Relaxed structures from a DFT study of P on Ge's site next to Y on Ge's site in GeO2 (P3121)

They can include metastable forms, forms that only their symmetry keeps from distorting, and reference structures, such as a clean host or a free molecule. Many lattices were held, and may come from another functional. Learned potentials proposed many of the starting structures, and made any amorphous part.

A supercell with the defect (40 Ge, 84 O, 1 P and 1 Y atoms, charge +1, net moment 1 μB), relaxed in HSE06:
126
Lattice="-2.4936 4.3191 -11.3491 12.4682 -4.3191 0 -9.9746 -8.6383 0" pbc="T T T"
Ge -6.106 -2.109 -11.307
Ge -1.137 -1.957 -11.338
Ge 3.858 -1.939 -11.313
Ge 1.313 2.375 -11.314
O 8.211 -0.37 -11.036
O 0.765 -4.721 -10.861
O -9.228 -4.705 -10.806
O -4.267 -4.718 -10.842
O -6.683 -0.531 -10.848
O 3.252 -0.404 -10.791
O -1.863 -0.415 -10.73
O -4.029 1.542 -10.538
O -3.699 -7.289 -10.055
O 1.199 -7.324 -9.988
O -1.239 -3.006 -9.969
O 1.204 1.282 -9.963
O -6.318 -3.163 -9.937
O 3.839 -3.006 -9.938
Ge 7.289 0.062 -9.55
Ge -0.212 -4.319 -9.474
Ge 4.842 -4.344 -9.484
Ge -5.26 -4.449 -9.426
Ge -10.226 -4.284 -9.436
Ge 2.231 -0.011 -9.43
O -6.264 -5.812 -9.007
O -1.258 -5.612 -8.977
O 1.227 -1.35 -8.959
O 6.252 -1.209 -8.99
Y -3.5 0.212 -8.97
O 3.794 -5.558 -8.854
O -3.976 -1.772 -8.882
O -1.224 3.006 -8.947
O 6.055 -3.868 -8.286
O -1.597 -8.238 -8.246
O -9.248 -3.855 -8.064
O 0.78 -3.943 -8.095
O -4.324 -4.283 -7.953
O 3.194 0.336 -8.02
O -1.694 0.447 -8.001
Ge -6.097 -6.771 -7.557
Ge -1.086 -6.685 -7.616
Ge 1.36 -2.392 -7.568
Ge 6.372 -2.281 -7.627
Ge -1.007 1.946 -7.564
Ge 3.876 -6.669 -7.515
Ge -3.683 -2.722 -7.492
O 8.087 -2.542 -7.224
O 0.544 -6.875 -7.059
O 0.643 1.813 -7.053
O -4.463 -7.078 -7.039
O -2.004 -2.817 -7.021
O -6.964 -2.647 -6.996
O 3.007 -2.623 -7.047
O 0.603 -10.257 -6.229
O -1.981 -6.109 -6.242
O -6.859 -6.031 -6.171
O 3.017 -5.981 -6.163
O 0.47 -1.765 -6.21
O 5.514 -1.775 -6.225
O -4.439 -1.923 -6.115
Ge 8.938 -1.889 -5.778
Ge -3.617 -6.339 -5.704
Ge -8.509 -6.208 -5.653
Ge 1.371 -6.23 -5.666
Ge -1.176 -2.024 -5.71
Ge 3.86 -1.979 -5.678
Ge 6.374 -6.36 -5.612
O -1.801 -9.056 -5.276
O -4.199 -4.793 -5.154
O 5.773 -4.792 -5.153
O -1.799 -0.475 -5.225
O 3.368 -8.982 -5.123
O 0.746 -4.709 -5.097
O 3.261 -0.442 -5.144
O 8.702 -2.988 -4.458
O -3.731 -7.36 -4.293
O -8.697 -7.303 -4.305
O 1.24 -7.323 -4.318
O -1.31 -3.018 -4.278
O 3.752 -3.044 -4.308
O -6.246 -3.093 -4.231
Ge 9.702 -4.285 -3.877
Ge -2.717 -8.686 -3.828
Ge 2.299 -8.597 -3.802
Ge -5.17 -4.379 -3.769
Ge 4.763 -4.362 -3.799
Ge -0.304 -4.33 -3.761
Ge 2.254 -0.001 -3.792
O 1.273 -9.922 -3.352
O -1.31 -5.652 -3.261
O 3.734 -5.654 -3.263
O 8.567 -5.49 -3.328
O 1.182 -1.281 -3.283
O 6.221 -1.341 -3.312
O -6.173 -5.676 -3.217
O -1.679 -8.296 -2.474
O 10.688 -3.841 -2.513
O -6.751 -8.278 -2.392
O 3.205 -8.208 -2.363
O -4.133 -3.858 -2.448
O 5.713 -3.934 -2.403
O 0.58 -3.858 -2.318
Ge 1.372 -10.967 -1.97
Ge -3.727 -2.245 -1.988
Ge -6.094 -6.761 -1.858
Ge -1.149 -6.74 -1.909
Ge 3.851 -6.679 -1.859
Ge 6.312 -2.38 -1.915
Ge 1.237 -2.313 -1.896
O -2.008 -2.15 -1.543
O 2.988 -11.25 -1.391
O 0.506 -6.859 -1.382
O 7.959 -2.594 -1.403
O -4.461 -7.045 -1.347
O 5.48 -6.936 -1.31
O 2.803 -2.582 -1.245
O 0.502 -10.29 -0.616
O 5.414 -1.724 -0.579
O 0.201 -1.58 -0.625
O -6.96 -6.078 -0.509
O -1.988 -6.137 -0.508
O 2.982 -5.971 -0.514
O 7.98 -6.014 -0.535
P -1.287 -1.745 -0.237
Ge -1.128 -10.534 -0.081
Ge 3.851 -10.592 -0.024
